* YZr11 in P6/mmm, neutral Zr vacancy (next to 11 Zr), 36-atom cell, Zr-rich: LDA (remark: doubtful: it includes the strain energy of another functional's geometry) E_f 1.69 eV
* CaCuPtGe2 in I-4m2, neutral V_Ge center, 25-atom supercell, elemental reference states: PET-OMat-S (machine-learned potential) E_f 1.26 eV
* BaPt4Pd8 in C2/m, neutral Pd_i center, 26-atom supercell, elemental reference states: r2SCAN E_f 1.47 eV
* Hg2TeBr3 in P21/c, neutral V_Te center, 24-atom supercell, elemental reference states: r²SCAN+rVV10 (remark: doubtful: it includes the strain energy of another functional's geometry) E_f 1.35 eV
* RbBeF3 in P212121, neutral F vacancy (site 3 of 3), 40-atom cell, from the pure elements: HSE06 E_f 6.95 eV
* KMgAuSe2 in P2/c, neutral Mg_Au center, 30-atom supercell, elemental reference states: r²SCAN+D3(BJ) (remark: doubtful) E_f -0.55 eV
* Ga3Al5P2As6 in R3m, neutral V_Ga center (site 1 of 3), 48-atom supercell, elemental reference states: PET-OMAD-S (machine-learned potential) E_f 3.24 eV
* Ag4Al3 in Immm, neutral V_Ag center (next to 7 Ag and 5 Al), silver-rich, 35 atoms/cell: r²SCAN+D4 (remark: doubtful: it includes the strain energy of another functional's geometry) E_f 0.85 eV
* RuCo2Ni in P3m1, neutral Ru-on-Co antisite (next to 9 Co and 3 Ni), 36-atom cell, from the pure elements: r²SCAN+rVV10 (remark: doubtful: it includes the strain energy of another functional's geometry) E_f 0.36 eV
* SnGe in P21, neutral V_Ge center (site 1 of 3), tin-rich, 24 atoms/cell: HSE06 (remark: doubtful: it includes the strain energy of another functional's geometry) E_f 1.99 eV
* Sr2MgAu3Al4 in P-4m2, neutral Sr interstitial, 30-atom cell, from the pure elements: PBEsol E_f 2.72 eV
* Ag2CuAlSe4 in I-4, neutral V_Ag center (site 1 of 2), 32-atom supercell, elemental reference states: SOGGA (remark: doubtful: it includes the strain energy of another functional's geometry) E_f 1.28 eV
* BaBe2ZnB2O6F2 in P-3, neutral V_F center, 42-atom supercell, elemental reference states: optPBE-vdW (remark: doubtful: it includes the strain energy of another functional's geometry) E_f 6.75 eV
* In4Ga3AlSb8 in Pm, neutral V_Sb center (site 2 of 8), 32-atom supercell, elemental reference states: PBEsol E_f 2.15 eV
* Ga2Al4N5P in P3m1, neutral P_Al center (site 4 of 4), 36-atom supercell, elemental reference states: vdW-DF2 (remark: doubtful: it includes the strain energy of another functional's geometry) E_f 6.16 eV
* HfNbTe4 in P-3m1, neutral Hf_Nb center, 24-atom supercell, elemental reference states: r²SCAN+rVV10 (remark: doubtful: it includes the strain energy of another functional's geometry) E_f -1.28 eV
* Pt3In4 in R-3m, neutral Pt interstitial, 28-atom cell, In-rich: r2SCAN E_f 1.20 eV
* PdNi7GeSi7 in Pm, neutral V_Si center (site 4 of 7), 32-atom supercell, elemental reference states: r2SCAN E_f 1.52 eV
* Pd15AuIn4 in P4/mmm, neutral V_Pd center (site 1 of 6), 40-atom supercell, elemental reference states: PBEsol E_f 1.24 eV
* Cu3PSe4 (copper selenophosphate) in P-43m, neutral V_Se center, 32-atom supercell, elemental reference states: OFR2 (remark: doubtful: it includes the strain energy of another functional's geometry) E_f 1.31 eV
* NpSbTe in P4/nmm, neutral Te_Sb center, 24-atom supercell, elemental reference states: SevenNet-0 (machine-learned potential) E_f -0.19 eV
* PdSnS in P213, neutral V_S center, 24-atom supercell, elemental reference states: SOGGA E_f 2.34 eV
* Sc4ZrCu in P4/mmm, neutral Sc_Zr center, 24-atom supercell, elemental reference states: SevenNet-l3i5 (machine-learned potential) E_f 0.06 eV
* TaWS4 in P-6m2, neutral V_S center (next to 3 W), 24-atom supercell, elemental reference states: rev-vdW-DF2 E_f 3.73 eV
* AgBGeO4 in I-4, neutral Ge vacancy, 28-atom cell, from the pure elements: SevenNet-l3i5 (machine-learned potential) E_f 6.95 eV
* MgZnO2 in Pmm2, neutral V_O center (site 2 of 6), 32-atom supercell, elemental reference states: vdW-DF-cx (remark: doubtful: it includes the strain energy of another functional's geometry) E_f 4.50 eV
* YbBi2O4Cl in P4/mmm, neutral Cl_i center, 32-atom supercell, elemental reference states: optPBE-vdW E_f 1.49 eV
* Ag4CuIn in Cm, neutral V_In center (12-fold site), 36-atom supercell, elemental reference states: WC (remark: doubtful: it includes the strain energy of another functional's geometry) E_f 0.92 eV
* Rb2Sn2O3 in R-3m, neutral Rb vacancy (site 2 of 2), 28-atom cell, from the pure elements: LDA (remark: doubtful: it includes the strain energy of another functional's geometry) E_f 3.31 eV
* MgPb2SnS4 in P-1, neutral Mg_i center, 32-atom supercell, elemental reference states: rev-vdW-DF2 (remark: doubtful: it includes the strain energy of another functional's geometry) E_f 1.03 eV
* UBiTe in P4/nmm, neutral V_Bi center, 24-atom supercell, elemental reference states: MACE-MPA-0 (machine-learned potential) E_f 0.67 eV
* Ba2PdAuAl4 in Amm2, neutral V_Au center, 32-atom supercell, elemental reference states: r2SCAN E_f 2.61 eV